Within RPBE//rev-vdW-DF2, the reaction RhCp(CO)2* + O* → Rh(cyclo[CCHCHCHCH])(CO)2* + OH* on Rh(211) precovered with 7.9 O per nm² (1.78 nm² cell) (remark: the layer rearranges into a higher form than its reference, and a lower one may exist; an adsorbate's ring lies on the surface, and has nearly left its metal; the barrier may be too high, as the path starts above the reactants' lowest state) is found to have an activation barrier with respect to the separately adsorbed reactants of 1.90 eV. Within r2SCAN+rVV10//rev-vdW-DF2, the reaction Ir(EtCp)(chd)* + O* → Ir(EtCp)* + cyclo[CH(O)CHCH2CH2CHCH]* on Ir(100) (chd: 1,3-cyclohexadiene) (remark: the same calculation in rev-vdW-DF2 missed its lab check; an adsorbed state has a lower form, perhaps behind a barrier; the path may rise further; only an estimate, as no saddle converged) is found to have an activation barrier with respect to the separately adsorbed reactants of 1.40 eV. Within optB88-vdW//rev-vdW-DF2, MoOCl3* + B* → MoOCl2* + BCl* on Mo(110) predosed to 23.2 B per nm² (1.12 nm² cell) (remark: the same calculation in rev-vdW-DF2 missed its lab check on clean surfaces' barriers) is found to have an activation barrier with respect to the separately adsorbed reactants of 0.81 eV.